Computed values

Cr1 Ge1 Ni1 (No. 63), neutral oxygen interstitial defect (Oᵢ), 24-site supercell, all Δμ = 0 relative to the elemental phases
functional: r²SCAN
formation energy: -0.08 eV

C4 Mo1 Ti7 (No. 160), neutral carbon vacancy (V_C) (next to 6 Ti), 24-site supercell, all Δμ = 0 relative to the elemental phases
functional: r²SCAN
formation energy: 3.04 eV

MgLaCuZn (F-43m), neutral Mg vacancy, 32-atom cell, from the pure elements
functional: rMS-RPBEl
remark: doubtful: it includes the strain energy of another functional's geometry
formation energy: 1.82 eV

Ir1 Ti1 V2 (No. 131), neutral titanium vacancy (Vac_Ti), 32-site supercell, all Δμ = 0 relative to the elemental phases
functional: N12
remark: doubtful: it includes the strain energy of another functional's geometry
formation energy: 2.55 eV

Mo1 Ti5 (No. 2), neutral titanium vacancy (V_Ti) (13-fold site), Mo-rich environment, 36 atoms per supercell
functional: r2SCAN+SOC
remark: doubtful: it includes the strain energy of another functional's geometry
formation energy: 2.62 eV

TiCo7 (Fm-3m), neutral Ti vacancy, 32-atom cell, Ti-rich
functional: r2SCAN+rVV10
remark: doubtful
formation energy: 2.37 eV

As5 Ga6 In2 P3 (No. 1), neutral indium on the gallium site (In_Ga) (site 3 of 6), 32-site supercell, all Δμ = 0 relative to the elemental phases
functional: mBEEF
remark: doubtful: it includes the strain energy of another functional's geometry
formation energy: 0.39 eV

Ca2 Cu1 Ir1 N1 (No. 123), neutral copper interstitial (Cuᵢ), 30-site supercell, all Δμ = 0 relative to the elemental phases
functional: r2SCAN+SOC
remark: doubtful: it includes the strain energy of another functional's geometry
formation energy: 0.98 eV

Pb2Se5 (P1), neutral Pb interstitial, 35-atom cell, Pb-rich
functional: PBEsol
formation energy: -0.11 eV

Sb4 Se3 (No. 166), neutral hydrogen interstitial defect (Hᵢ), Se-rich environment, 28 atoms per supercell
functional: HSE06+D3(BJ)
remark: doubtful: it includes the strain energy of another functional's geometry
formation energy: 0.80 eV

Al1 Hf1 Ni1 Pd1 (No. 186), neutral nickel vacancy (V_Ni), 32-site supercell, all Δμ = 0 relative to the elemental phases
functional: PET-OMat-S (machine-learned potential)
formation energy: 1.97 eV

Bi1 Cs1 Na2 (No. 59), neutral cesium vacancy (V_Cs), 32-site supercell, all Δμ = 0 relative to the elemental phases
functional: PBEsol
formation energy: 1.77 eV

Sn5Ge5Si6 (P3m1), neutral Sn interstitial, 48-atom cell, from the pure elements
functional: PET-OMat-S (machine-learned potential)
formation energy: 1.42 eV

Ru5 Ta1 (No. 15), neutral ruthenium on the tantalum site (Ru_Ta), Ru-rich environment, 36 atoms per supercell
functional: WC
remark: doubtful: it includes the strain energy of another functional's geometry
formation energy: 0.45 eV

As2 Yb1 Zn2 (No. 164), neutral ytterbium vacancy (V_Yb), 30-site supercell, all Δμ = 0 relative to the elemental phases
functional: HSE06
remark: doubtful: it includes the strain energy of another functional's geometry
formation energy: 3.98 eV

Ga1 In2 Sb3 (No. 8), neutral gallium vacancy (V_Ga), 30-site supercell, all Δμ = 0 relative to the elemental phases
functional: r²SCAN
remark: doubtful
formation energy: 2.38 eV

Al1 Cs1 F4 H4 O2 (No. 15), neutral hydrogen interstitial (Hᵢ), 24-site supercell, all Δμ = 0 relative to the elemental phases
functional: SevenNet-0 (machine-learned potential)
formation energy: 2.55 eV

P2 Sc1 Zr1 (No. 166), neutral nitrogen interstitial defect (Nᵢ), 52-site supercell, all Δμ = 0 relative to the elemental phases
functional: optB88-vdW
remark: doubtful: it includes the strain energy of another functional's geometry
formation energy: 0.85 eV

Ir5 Ti6 (No. 65), neutral iridium vacancy (V_Ir) (site 1 of 3), Ir-rich environment, 33 atoms per supercell
functional: PBEsol
formation energy: 2.73 eV

Mg3 S4 Se2 Zn3 (No. 8), neutral magnesium on the selenium site (Mg_Se) (next to 1 Mg and 3 Zn), 36-site supercell, all Δμ = 0 relative to the elemental phases
functional: LDA
remark: doubtful: it includes the strain energy of another functional's geometry
formation energy: 4.13 eV

Ga2 Hg1 S2 Se2 (No. 1), neutral mercury vacancy (V_Hg), 35-site supercell, all Δμ = 0 relative to the elemental phases
functional: HSE06
formation energy: 2.42 eV

Ca3 Sn1 (No. 194), neutral calcium on the tin site (Ca_Sn), Sn-rich environment, 24 atoms per supercell
functional: PBEsol
formation energy: 4.39 eV

Ga3 In2 P5 (No. 5), neutral phosphorus vacancy (V_P) (site 2 of 3), 30-site supercell, all Δμ = 0 relative to the elemental phases
functional: r²SCAN
formation energy: 3.53 eV

C7 Hf3 Ta4 (No. 12), neutral tantalum vacancy (V_Ta) (site 2 of 2), 42-site supercell, all Δμ = 0 relative to the elemental phases
functional: HSE06
remark: doubtful: it includes the strain energy of another functional's geometry
formation energy: 4.87 eV

Co2 Hf2 In5 Zr2 (No. 10), neutral cobalt on the zirconium site (Co_Zr), 33-site supercell, all Δμ = 0 relative to the elemental phases
functional: r2SCAN+rVV10
remark: doubtful: it includes the strain energy of another functional's geometry
formation energy: 2.43 eV

Pd1 Ru1 Zr2 (No. 123), neutral ruthenium vacancy (V_Ru), 32-site supercell, all Δμ = 0 relative to the elemental phases
functional: PBEsol
formation energy: 1.75 eV

Ir3 La1 Ni2 (No. 191), neutral iridium on the nickel site (Ir_Ni), 36-site supercell, all Δμ = 0 relative to the elemental phases
functional: r²SCAN
formation energy: 0.41 eV

Al3 Cu4 (No. 148), neutral aluminum on the copper site (Al_Cu) (next to 6 Al and 8 Cu), Cu-rich environment, 28 atoms per supercell
functional: PBEsol
formation energy: 1.12 eV

Ca1 F6 La1 Na1 (No. 143), neutral fluorine vacancy (V_F) (next to 1 Ca, 8 F, 2 La and 1 Na), 27-site supercell, all Δμ = 0 relative to the elemental phases
functional: r²SCAN
formation energy: 6.83 eV

Cd2 S5 Zn3 (No. 8), neutral cadmium vacancy (V_Cd) (site 1 of 2), 30-site supercell, all Δμ = 0 relative to the elemental phases
functional: SOGGA11
remark: doubtful: it includes the strain energy of another functional's geometry
formation energy: 3.46 eV

Pb2 S3 Sn2 Te1 (No. 2), neutral sulfur vacancy (V_S) (next to 2 Pb and 4 Sn), 32-site supercell, all Δμ = 0 relative to the elemental phases
functional: LDA
remark: doubtful: it includes the strain energy of another functional's geometry
formation energy: 2.27 eV

Pt1 S10 Sn4 (No. 164), neutral sulfur vacancy (V_S) (site 4 of 5), 45-site supercell, all Δμ = 0 relative to the elemental phases
functional: MACE-MPA-0+D3(BJ) (machine-learned potential)
formation energy: 1.88 eV